DFT results

Calculations on SnGeSi4O12 (space group C222) with optB86b-vdW (remark: doubtful: it includes the strain energy of another functional's geometry) yield a ΔE_mix vs. C222 GeSi2O6 and C222 SnSi2O6 of 2.880 meV per atom.